DFT results

clean anatase TiO$_2$(101) with adsorbed GeH$_4$ (adsorbed without dissociation, 0.86/nm²) was studied in HSE06-D3//r2SCAN+rVV10 (remark: not checked against measurements), where its adsorption energy E$_{ads}$ (negative = exothermic) equals -0.44 eV.
A Zn atom (bonded to 4 O; 3.83 Å from the defect) at interstitial H (charge +1; as a hydroxyl; nearest metals Zn at 2.3 Å, Ga at 2.5 Å, Zn at 2.6 Å, Ga at 2.7 Å and Zn at 3.4 Å) in amorphous InGaZnO4 was studied in LAK on r2SCAN geometries (remark: such values missed their lab check; a learned potential made the glass), where its zinc-67 quadrupolar coupling C_Q equals 30.6 MHz.
Within HISS, hydrogen interstitial (H_i) in a-In-Ga-Zn-O with In:Ga:Zn = 1:3:2 (168-atom supercell, sample 6, E$_F$ at the CBM, referenced to ½H$_2$) (remark: a learned potential made the glass; the activation energy is too high, to judge by measurements) is found to have an E$_f$ + E$_m$ (lowest formation energy, long-range migration barrier), q = +1 of 1.09 eV.
Within r2SCAN+rVV10, a 4-layer stack of H-MoTe2 in AbA CaC AcA CaC stacking (stacking listed bottom to top, anions in uppercase) is found to have an a (constrained to the monolayer lattice constant a$_{ML}$) of 3.536 Å.
Within rev-vdW-DF2//r2SCAN+rVV10, the reaction SiCl2(g) + H* → SiHCl2* (insertion in a surface bond) at a surface C atom on H-covered 4H-SiC(000-1) (0.98 nm² cell) (remark: not checked against measurements) is found to have a surface reaction barrier from the adsorbed reactant, E$_{act}$ of 1.80 eV, a transition-state energy relative to the separated reactants of 1.45 eV, a reverse barrier height E$_b$,rev of 3.19 eV and a ΔE‡_overall, largest rise from any state to a subsequent one of 1.80 eV.
The reaction Cl* + SiH2Cl2 → H* + SiHCl3 on Si$_{0.5}$Ge$_{0.5}$(100)-(2×1):Cl (1 Cl per dimer atom) (A = 1.22 nm², P = 10 Pa) was studied in transition-state theory on rev-vdW-DF2//r2SCAN+rVV10 (remark: this method missed its lab check on sticking probabilities; one random arrangement of the alloy), where its E$_a$(from adsorbed state, 250 °C) in the Arrhenius rate law equals 1.23 eV, its log10[k(250 °C)/s⁻¹] for the adsorbed precursor state reacting equals -0.5, its log10 k$_r$ (reverse reaction, k$_r$ in s⁻¹) at 250 °C equals -2.8 and its base-10 logarithm of the reactive sticking coefficient, 250 °C equals -14.9.
gaseous YF3 (name: yttrium trifluoride) was studied in B2GP-PLYP-D3(BJ)//ωB97X-D3(BJ) (remark: not checked against measurements), where its vertical IP equals 13.40 eV, its VEA equals 0.81 eV, its adiabatic electron affinity equals 1.04 eV and its VDE of the anion equals 1.27 eV.
Within DFT (r2SCAN), an O atom (bonded to 1 In and 3 Zn; 3.46 Å from the defect) at interstitial H (charge +1; as a hydroxyl; nearest metals Zn at 2.5 Å, Zn at 2.5 Å, Zn at 2.6 Å, Zn at 2.7 Å and Zn at 2.8 Å) in amorphous ternary oxide containing indium and zinc in a mole ratio of 1 to 5 (remark: not checked against measurements; a learned potential made the glass; includes a lasting rearrangement of the glass; without the cell's charged background, about 0.2 eV higher per unit of positive charge; with the core hole its sign may differ) is found to have an initial-state ΔBE(O 1s) vs. the O mean in the defect-free film of 0.41 eV and a defect-induced initial-state shift in the O 1s binding energy of the same atom of 0.17 eV.
Within DLPNO-CCSD(T)/CBS//B3LYP-D4 plus ωB97M-V/SMD solvation, the aqueous cleavage of the Si-Si bond of SiH2(OH)-SiH(SiH3)2 (a cluster model of silicon) by OH⁻ (3 further explicit waters, etchant at 1 mol/L, direct path with no adduct) (remark: this method missed its lab check) is found to have an effective activation Gibbs energy at 25 °C (maximum rise above the lowest preceding minimum, reactants included) of 83.6 kJ/mol and a log10(k$_{Eyring}$/s⁻¹) per bond at 25 °C with 1 mol/L etchant of -1.9.
Within B3LYP-D4/C-PCM, the intermediate in the aqueous cleavage of the Si-C bond of Si(OSiH3)2(OH)-CH3 (a cluster model of a low-k organosilicate) by OH⁻ (3 further explicit waters, etchant at 1 mol/L, associative path; at this point: adduct) is found to have a length of the Si–C bond to the leaving group of 1.879 Å.
one Mo atom adsorbed on 2% biaxially tensile-strained free-standing pristine graphene was studied in r2SCAN+rVV10 (remark: this method missed its lab check), where its −ΔE$_{ads}$ at the most stable site, relative to the free atom equals 0.37 eV, its energy at the penetration transition state, referenced to the free atom equals 6.07 eV, its energy change on moving one Mo atom from the bulk to its most stable site equals 5.63 eV and its ΔE$_{TS}$ for passing through the sheet (ref. bulk Mo) equals 12.06 eV.
Within hybrid DFT (HSE06), wurtzite GaN co-doped with Zn (25% of cation sites) and Zr (25% of cation sites) (σ = 0, single SQS configuration, Ga$_{24}$Zn$_{12}$Zr$_{12}$N$_{48}$) (remark: not checked against measurements) is found to have an a-axis lattice parameter of 3.328 Å and a lattice parameter c of 5.208 Å.
[Ga(H$_2$NSO$_3$)(H$_2$O)$_5$]2+ (solvent: water) (octahedral, singlet, ligand bound by 1 sulfuryl O; ligand, in any protonation state: sulfamate) was studied in B3LYP-D4/C-PCM with no outer waters, where its O–H bond length for the most positively charged H equals 0.974 Å, its zero-point energy equals 445.4 kJ/mol and its coordination number of Ga equals 6.
Within harmonic transition-state theory on optB88-vdW//rev-vdW-DF2, CH$_2$CHCHCO(ads) → CHCHCHCO(ads) + H(ads) on the Rh(111) surface (remark: the same calculation in rev-vdW-DF2 missed its lab check on barriers) is found to have a log10 of the rate constant of the forward reaction in s⁻¹ at 200 °C of 7.1, a log10 of the rate constant of the forward reaction in s⁻¹ at 300 °C of 8.1, a log10 of the rate constant of the forward reaction in s⁻¹ at 400 °C of 8.8, a common logarithm of the rate constant of the back reaction in s⁻¹ per site, at 300 °C and unit coverages of 8.3 and a log10 of the fraction of gas-phase collisions with the surface that lead to reaction at 300 °C of 0.0.
Within ωB97M(2)//PBE0-D3(BJ), the gas-phase reaction W(NtBu)2H(NMe2) → W(NtBu)2 + HNMe2 (remark: not checked against measurements) is found to have a reaction enthalpy ΔH$_r$ at T = 298 K of 332.6 kJ/mol.
Tetrakis(ethylmethylamido)hafnium adsorbed on bare amorphous Al2O3 (1.11 nm² cell) was studied in optB88-vdW//r2SCAN+rVV10 (remark: not checked against measurements; crowded by its periodic images; includes a rearrangement of the surface; one patch of a glass that a learned potential made), where its energy of molecular adsorption, with negative values meaning bound equals -4.58 eV.
Within ωB97M-V//ωB97X-D3(BJ), the gas-phase dissociation Ti(NHMe)4⁻ → Ti(NHMe)3 + NHMe⁻ (remark: not checked against measurements) is found to have a dissociation energy (T = 0 K) of 3.30 eV.
An inhibitor layer of butanethiol (bound by BuSH + OH* → C4H9S* + H2O) on a-HfO$_2$ slab with 6.7 surface OH per nm² (grafting density 0.8 molecules/nm², 1.19 nm² simulation cell) was studied in r2SCAN+rVV10 (remark: one patch of a glass that a learned potential made), where its average S-Hf bond length to the surface equals 2.56 Å, its mean Q$_{Bader}$ of a molecule's largest adsorbed fragment equals -0.64 e and its difference in cell dipole moment, inhibited minus uninhibited surface (positive if its positive end points outward) equals -0.19 e Å.
Within r2SCAN+rVV10//rev-vdW-DF2, Al(CH3)Cl2 adsorbed on Al/Sc-terminated Al3Sc(111) (remark: the same calculation in rev-vdW-DF2 missed its lab check on binding energies) is found to have a G$_{ads}$ (harmonic), 10 Pa, 200 °C of -0.49 eV, a G$_{ads}$ (harmonic), 10 Pa, 300 °C of -0.24 eV and a G$_{ads}$ (harmonic), 10 Pa, 400 °C of 0.01 eV.
Within DFT (r2SCAN), a nitrogen vacancy defect (v$_{\mathrm{N}}$) in β-Si$_3$N$_4$ (N site surrounded by 3 Si atoms averaging 1.74 Å away, m$_{tot}$(q = -1) = 0 μB, m$_{tot}$(q = -2) = 1 μB, q = -2 not in its ground-state configuration) (remark: such barriers missed their lab check, and real ones can be far lower) is found to have an E$_b$,n (classical, CC diagram, q = -1 before capture) of 0.00 eV and an E$_b$ (Marcus), electron capture, q = -1 of 0.01 eV.
The mean line of the regular O atoms 3 to 5.5 Å from the metal in the amorphous SiO2 in a stack of sandwich of non-crystalline SiO$_2$ between TiN(001) slabs (oxygen content raised by 1.7 atoms per nm²) was studied in LAK ΔSCF on r2SCAN geometries (remark: one small model of the interface; the oxide's binding energies are probably too high), where its O 1s core-level binding energy referenced to E$_F$ and calibrated against one experimental peak equals 532.86 eV.
The reaction O-AlMe2* + H2O + H2O → O-AlMe(OH)* + CH4 + H2O (co-reactant's ligand exchange; following O-H* + AlMe3 → O-AlMe2* + CH4; the grafted Al is bonded to one O and one OH of the surface) on α-cristobalite SiO$_2$(101) with single silanols (one OH per surface Si) at 4.9 per nm² (surface supercell of 1.63 nm²) was studied in HSE06-D3(BJ)//r2SCAN+rVV10 (remark: not checked against measurements), where its reaction energy ΔE, separated reactants → separated products equals -1.53 eV, its reaction energy at the most stable site found, from separated reactants to separated products equals -1.78 eV, its E$_{rxn}$ with the gaseous product still adsorbed, relative to the separated reactants equals -2.15 eV and its ΔE$_{des}$ for release of both gas-phase products equals 0.62 eV.
Y on Dy's site in Dy2O3 in Ia-3 (on the 8a site with 6 O neighbours at a mean 2.28 Å, with the pure elements as reservoirs) was studied in r2SCAN with HSE06 band edges (remark: the guest's 4f shell is frozen; not checked against measurements), where its formation energy ΔE$_f$ with the Fermi level at the center of the bandgap equals -0.24 eV and its equilibrium charge state for a mid-gap Fermi level equals 0.00 e.
Within DFT (r2SCAN), a Zn atom (neighbours O at 1.91, 1.95 and 2.06 Å; nearest metal Zn at 2.55 Å; 2.67 Å from the defect) with the most spin in its sphere at an O vacancy holding one H (charge 0; as H on metal; the missing O was bonded to 1 Ga and 2 Zn; nearest metals Ga at 1.6 Å, Zn at 2.1 Å, Zn at 2.9 Å, Zn at 3.1 Å and Zn at 3.5 Å) in amorphous ternary oxide containing gallium and zinc in a mole ratio of 1 to 5 (remark: a learned potential made the glass; this form is never the stable one in HSE06) is found to have a N$_s$↑ − N$_s$↓ in the atom's PAW sphere of 0.073 electrons, a p component of the local spin magnetization in the PAW sphere of 0.071 electrons and a d component of the site-projected spin magnetisation (PAW sphere) of 0.000 electrons.